First-principles data

PBEsol on r2SCAN geometries run on an extra La atom in hydrogenated amorphous silicon carbonitride (SiCN:H) with 39% H, charge 0, mean over cells' lowest sites (remark: not checked against measurements; the glass is a bond-switching model) finished: E_sol vs. bulk La = 0.14 eV, solution energy (atomic La reference) = -4.61 eV
r2SCAN run on Ta2C [P-3m1], Ag on C's site, rich limits set by the pure elements or spontaneous vacancies, ignoring other compounds (remark: not checked against measurements) finished: heat of solution of bulk silver at the Ta-rich limit = 7.05 eV, heat of solution of bulk silver at the C-rich limit = 9.24 eV
r2SCAN run on Mo_i in amorphous SiO₂, charge state +3, EF at midgap, averaged over the lowest-energy site of each cell (remark: not checked against measurements; a learned potential made the glass) finished: E_sol vs. bulk Mo = 8.18 eV, solution energy (atomic Mo reference) = 2.56 eV
PBEsol on r2SCAN geometries run on NbC [Fm-3m], interstitial Mo (remark: not checked against measurements; the ideal crystal is unstable in this method) finished: impurity formation energy of Mo with μ_Mo = E_bulk(Mo) = 9.59 eV
PBEsol on r2SCAN geometries run on molybdenum disilicide (MoSi₂) [I4/mmm], Ti interstitial (Tiᵢ) (remark: not checked against measurements; may not be converged with the cell's size) finished: impurity formation energy of Ti with μ_Ti = E_bulk(Ti) = 5.78 eV
r2SCAN+rVV10 on r2SCAN geometries run on an extra Li atom in phosphosilicate glass with one P to eight Si, charge +1, Fermi level at mid-gap, mean over cells' lowest sites (remark: not checked against measurements; the glass is a bond-switching model) finished: E_sol vs. bulk Li = -2.11 eV, solution energy (atomic Li reference) = -3.73 eV
PBEsol on r2SCAN geometries run on W_i in amorphous Ru₇₀Ta₃₀, seeded in the largest open-volume sites and relaxed, site-averaged (remark: not checked against measurements; a learned potential made the glass) finished: E_sol vs. bulk W = 0.30 eV
PBEsol on r2SCAN geometries run on an extra Cu atom in amorphous SiO2, charge +2, Fermi level at mid-gap, mean over cells' lowest sites (remark: not checked against measurements; a learned potential made the glass) finished: E_sol vs. bulk Cu = 5.13 eV, solution energy (atomic Cu reference) = 1.06 eV
r2SCAN run on ruthenium aluminide (RuAl) [Pm3̄m], one Ar atom captured by the Al monovacancy, Ar next to 7 Al and 7 Ru, one Ru atom moved from its own site to a site of Al, including the vacancy's formation, Ar taken from Ar gas, removed Al referred to the pure element (remark: not checked against measurements) finished: solution energy without ZPE correction = 9.71 eV, dissolution energy including zero-point vibrational energy = 9.74 eV
r2SCAN+rVV10 run on organosilicate glass (SiCOH) with CH2 as a quarter of its bridges (modelled as Si32C16O48H32), one H2 molecule, at one cell's lowest site, centred 2.84 Å from the nearest atom of the undisturbed glass, closest contact H to H 2.79 Å (remark: not checked against measurements; the glass is a bond-switching model) finished: dissolution energy (referenced to the free gas, negative if favorable) = -0.10 eV, change in zero-point energy on dissolution = 0.05 eV
PBEsol on r2SCAN geometries run on tantalum (Ta) [P4₂/mnm], Cu interstitial (Cuᵢ) (remark: not checked against measurements) finished: impurity formation energy of Cu with μ_Cu = E_bulk(Cu) = 2.46 eV
HSE06 on r2SCAN geometries run on an extra Ru atom in hydrogenated amorphous carbon (a-C:H) with 36% H, charge +2, Fermi level at mid-gap, mean over cells' lowest sites (remark: not checked against measurements; the glass is a bond-switching model) finished: solution energy (atomic Ru reference) = 0.08 eV